DFT-LDA run on SnGe2SiO8 [Imm2, #44], at 12 GPa finished: hole effective mass (harmonic mean over directions) = 1.229 m_0
DFT (PBE) run on Al2LuLaO6 [Pmma, #51], Pmma order with 67% unlike pairs (remark: doubtful) finished: hole effective mass (harmonic mean over directions) = 1.465 m_0
r2SCAN meta-GGA run on SnTi2Ba3O9 [Cmmm, #65], -1.2% uniaxial strain along [100] (remark: doubtful) finished: hole effective mass (harmonic mean over directions) = 1.201 m_0
WC run on ordered W0.5Mo0.5O3 [P21/m, #11], +3% biaxial strain in the (001) plane finished: hole effective mass (harmonic mean over directions) = 1.835 m_0
PBEsol+D3(BJ) run on In8TeSSe6 [R3m, #160], -3% biaxial strain in the (0001) plane, other dimensions held finished: hole effective mass (harmonic mean over directions) = 0.241 m_0
PBE+D3(BJ) run on CaGeF4 [P4/nmm, #129] (remark: doubtful) finished: hole effective mass (harmonic mean over directions) = 4.243 m_0
r2SCAN+D3(BJ) run on AlB3N4 [P-6m2, #187] finished: hole effective mass (harmonic mean over directions) = 1.251 m_0
DFT (PBE) run on ordered Sc0.5Ga0.5N [Pna21, #33] (remark: doubtful) finished: hole effective mass (harmonic mean over directions) = 7.138 m_0
AM05 run on AlInO3 [R3m, #160], -3% biaxial strain in the (11-20) plane, other dimensions held (remark: doubtful) finished: hole effective mass (harmonic mean over directions) = 1.570 m_0
r2SCAN meta-GGA run on Al3As2Sb [Cm, #8], +2% biaxial strain in the (001) plane (remark: doubtful) finished: hole effective mass (harmonic mean over directions) = 0.243 m_0
RPBE run on Mg3PSb [P3m1, #156] finished: hole effective mass (harmonic mean over directions) = 0.234 m_0
optB88-vdW run on Al4In3P5As2 [Cm, #8], +3.6% shear strain between [001] and [010] (remark: doubtful) finished: hole effective mass (harmonic mean over directions) = 0.250 m_0
DFT (PBEsol) run on AlHf2NbO8 [I-4] finished: hole effective mass (harmonic mean over directions) = 1.980 m_0
rev-vdW-DF2 run on ZnSnTe2 [Pmn21, #31] finished: hole effective mass (harmonic mean over directions) = 0.401 m_0
DFT (PBEsol) run on WHfO5 [Cm, #8], +1% biaxial strain in the (100) plane, other dimensions held (remark: doubtful) finished: hole effective mass (harmonic mean over directions) = 2.347 m_0, strain energy per atom = 2.960 meV atom⁻¹
vdW-DF2 run on 1T-HfSe2, +0.5% biaxial strain in the (0001) plane finished: hole effective mass (harmonic mean over directions) = 0.610 m_0, strain energy per atom = 0.540 meV atom⁻¹, mean biaxial stress (tension positive) = 0.592 GPa
revPBE+D3(BJ)+U run on AuLiO [I4/mmm, #139] finished: hole effective mass (harmonic mean over directions) = 1.827 m_0
r2SCAN meta-GGA run on Ni3MnCs4F12 [R-3m, #166] (remark: doubtful) finished: hole effective mass (harmonic mean over directions) = 4.441 m_0
DFT (PBE) run on ScInGa2O6 [R3] (remark: doubtful) finished: hole effective mass (harmonic mean over directions) = 1.897 m_0
TPSS run on Al2BN3 [P3m1] finished: hole effective mass (harmonic mean over directions) = 0.812 m_0
DFT-LDA run on PbZn4SeTe4 [R3m] (remark: doubtful: the gap is so narrow that the bands may be inverted) finished: hole effective mass (harmonic mean over directions) = 0.313 m_0
DFT (PBEsol) run on ordered Hf0.25Zr0.75Se2 [P1, #1] (remark: doubtful: the gap is so narrow that the bands may be inverted) finished: hole effective mass (harmonic mean over directions) = 0.316 m_0
BLYP run on Zn2HgCd3Te6 [P3m1, #156] finished: hole effective mass (harmonic mean over directions) = 0.135 m_0
vdW-DF-C09 run on InScLa2O6 [P21/c, #14] finished: hole effective mass (harmonic mean over directions) = 1.191 m_0
DFT-LDA run on ordered Sn0.2Si0.8C [R3m, #160], +1.5% biaxial strain in the (0001) plane finished: hole effective mass (harmonic mean over directions) = 0.626 m_0, strain energy per atom = 8.180 meV atom⁻¹, mean biaxial stress (tension positive) = 7.663 GPa
DFT (PBEsol) run on RbCsGe2Cl6 [Pm, #6], -1.6% uniaxial strain along [100] (remark: doubtful) finished: hole effective mass (harmonic mean over directions) = 1.916 m_0
r2SCAN meta-GGA run on HgP4 [P41212, #92] finished: hole effective mass (harmonic mean over directions) = 0.993 m_0
DFT (PBEsol) run on MgP2SnS6, free-standing 2D crystal, -0.8% biaxial strain in its plane finished: hole effective mass (harmonic mean over directions) = 0.806 m_0, strain energy per atom = 1.126 meV atom⁻¹, average in-plane stress (tensile positive) = -0.599 N/m
mBJ run on Ba2ZrSnO6 [P4/mmm], -1.2% biaxial strain in the (001) plane finished: hole effective mass (harmonic mean over directions) = 1.775 m_0
rSCAN run on SnO2, free-standing 2D crystal, +2% uniaxial strain in its plane, at right angles to a shortest lattice vector, other dimensions held (remark: doubtful) finished: hole effective mass (harmonic mean over directions) = 3.495 m_0
GFN1-xTB (tight binding) run on GeSi3 [P3m1], -1.5% biaxial strain in the (0001) plane finished: hole effective mass (harmonic mean over directions) = 0.328 m_0, strain energy per atom = 5.861 meV atom⁻¹, mean biaxial stress (tension positive) = -2.825 GPa
DFT (PBE) run on MgHg3S4 [Amm2] (remark: doubtful: the gap is so narrow that the bands may be inverted) finished: hole effective mass (harmonic mean over directions) = 0.107 m_0